crystal & system & functional & remark & initial-state In 1s core-level shift (CLS) from the mean In binding energy in the defect-free film [eV] & In 1s binding energy shift without final-state effects, relative to the same atom in the absence of the defect [eV] \\
\hline
a-InGaZnO$_4$ cooled at a rate of 270 × 10¹² K/s & In atom (bonded to 6 O; to 5 O without the defect; 3.51 Å from the defect) at interstitial H (charge -1; as a hydroxyl; nearest metals Zn at 2.2 Å, Zn at 2.3 Å, In at 2.5 Å, In at 2.6 Å and In at 2.7 Å) & r²SCAN & not checked against measurements; a learned potential made the glass; metals trap two of the electrons, and in HSE06 such forms are almost never as stable as charge +1; includes a lasting rearrangement of the glass; without the cell's charged background, about 0.2 eV higher per unit of positive charge; with the core hole its sign may differ & 0.06 & -0.23 \\
In-Zn-O in the amorphous phase (In:Zn at. ratio 1:1) & In atom (bonded to 5 O; 3.06 Å from the defect) at an O vacancy holding two H (charge 0; as two H on metals; the missing O was bonded to 2 In and 1 Zn; nearest metals Zn at 1.9 Å, In at 2.0 Å, In at 2.1 Å, In at 3.1 Å and In at 3.4 Å) & r²SCAN & not checked against measurements; a learned potential made the glass; includes a lasting rearrangement of the glass; with the core hole its sign may differ & 0.18 & -0.11 \\
amorphous 4:1:1 indium-gallium-zinc oxide & In atom (bonded to 5 O; 2.73 Å from the defect) at interstitial H (charge -1; as a hydroxyl; nearest metals Ga at 2.4 Å, In at 2.6 Å, In at 2.7 Å, In at 2.8 Å and In at 3.2 Å) & r²SCAN & not checked against measurements; a learned potential made the glass; metals trap two of the electrons, and in HSE06 such forms are almost never as stable as charge +1; includes a lasting rearrangement of the glass; without the cell's charged background, about 0.2 eV higher per unit of positive charge; with the core hole its sign may differ & 0.25 & 0.02 \\
amorphous In-Ga-Zn oxide (In:Ga:Zn = 3:1:1) & In atom (bonded to 6 O; 2.60 Å from the defect) at interstitial H (charge +1; as a hydroxyl; nearest metals In at 2.6 Å, Zn at 2.7 Å, In at 2.7 Å, Ga at 2.7 Å and In at 2.8 Å) & r²SCAN & not checked against measurements; a learned potential made the glass; without the cell's charged background, about 0.2 eV higher per unit of positive charge; with the core hole its sign may differ & 0.15 & 0.23 \\
In-Ga-O in the amorphous phase (In:Ga at. ratio 2:1) & In atom (bonded to 6 O; 3.38 Å from the defect) at an O vacancy (charge +2; the missing O was bonded to 2 In and 1 Ga; nearest metals Ga at 1.8 Å, In at 2.5 Å, In at 2.6 Å, In at 2.9 Å and In at 3.4 Å) & r²SCAN & not checked against measurements; a learned potential made the glass; includes a lasting rearrangement of the glass; without the cell's charged background, about 0.2 eV higher per unit of positive charge; with the core hole its sign may differ & 0.10 & 0.15 \\
amorphous 10:1:1 indium-gallium-zinc oxide & In atom (bonded to 6 O; to 5 O without the defect; 2.76 Å from the defect) at interstitial H (charge -1; as a hydroxyl; nearest metals In at 2.5 Å, In at 2.6 Å, In at 2.8 Å, In at 2.8 Å and Zn at 3.4 Å) & r²SCAN & not checked against measurements; a learned potential made the glass; it may ionize in a larger cell; metals trap two of the electrons, and in HSE06 such forms are almost never as stable as charge +1; without the cell's charged background, about 0.2 eV higher per unit of positive charge; with the core hole its sign may differ & 0.00 & 0.21 \\
amorphous In-Ga-Zn oxide (In:Ga:Zn = 2:1:1) & In atom (bonded to 6 O; 2.89 Å from the defect) at interstitial H (charge -1; as a hydroxyl; nearest metals In at 2.8 Å, In at 2.8 Å, In at 2.9 Å, In at 3.0 Å and In at 3.1 Å) & r²SCAN & not checked against measurements; a learned potential made the glass; it may ionize in a larger cell; metals trap two of the electrons, and in HSE06 such forms are almost never as stable as charge +1; includes a lasting rearrangement of the glass; without the cell's charged background, about 0.2 eV higher per unit of positive charge; with the core hole its sign may differ & -0.37 & 0.23 \\
amorphous 2:1:2 indium-gallium-zinc oxide & In atom (bonded to 5 O; 3.70 Å from the defect) at an O vacancy holding one H (charge +1; as H on metal; the missing O was bonded to 1 In, 1 Ga and 1 Zn; nearest metals Ga at 1.8 Å, Zn at 1.9 Å, In at 2.2 Å, In at 3.5 Å and Ga at 3.5 Å) & r²SCAN & not checked against measurements; a learned potential made the glass; without the cell's charged background, about 0.2 eV higher per unit of positive charge; with the core hole its sign may differ & 0.29 & 0.09 \\
In-Ga-O in the amorphous phase (In:Ga at. ratio 3:1) & In atom (bonded to 6 O; 3.85 Å from the defect) at an O vacancy holding two H (charge +2; as one H on metal and a hydroxyl; the missing O was bonded to 2 In and 2 Ga; nearest metals Ga at 2.0 Å, In at 2.2 Å, Ga at 2.2 Å, In at 2.7 Å and Ga at 3.4 Å) & r²SCAN & not checked against measurements; a learned potential made the glass; without the cell's charged background, about 0.2 eV higher per unit of positive charge; with the core hole its sign may differ & 0.56 & 0.12 \\
amorphous In-Ga-Zn oxide (In:Ga:Zn = 3:1:2) & In atom (bonded to 4 O and 1 H; to 5 O without the defect; 2.05 Å from the defect) at an O vacancy holding one H (charge +1; as H on metal; the missing O was bonded to 3 In; nearest metals In at 2.1 Å, In at 2.2 Å, In at 2.6 Å, Zn at 3.3 Å and Zn at 3.5 Å) & r²SCAN & not checked against measurements; a learned potential made the glass; without the cell's charged background, about 0.2 eV higher per unit of positive charge; with the core hole its sign may differ & 0.35 & 0.20 \\
In-Zn-O in the amorphous phase (In:Zn at. ratio 5:1) & In atom (bonded to 6 O; 4.00 Å from the defect) at interstitial H (charge -1; as a hydroxyl; nearest metals In at 2.4 Å, In at 2.7 Å, In at 2.7 Å, In at 2.7 Å and In at 2.8 Å) & r²SCAN & not checked against measurements; a learned potential made the glass; it may ionize in a larger cell; metals trap two of the electrons, and in HSE06 such forms are almost never as stable as charge +1; without the cell's charged background, about 0.2 eV higher per unit of positive charge; with the core hole its sign may differ & -0.34 & 0.03 \\
amorphous In$_2$O$_3$ & In atom (bonded to 6 O; 2.57 Å from the defect) at interstitial H (charge +1; as a hydroxyl; nearest metals In at 2.5 Å, In at 2.6 Å, In at 2.9 Å, In at 3.1 Å and In at 3.3 Å) & r²SCAN & not checked against measurements; a learned potential made the glass; the structure isn't a minimum in HSE06; without the cell's charged background, about 0.2 eV higher per unit of positive charge; with the core hole its sign may differ & 0.02 & 0.22 \\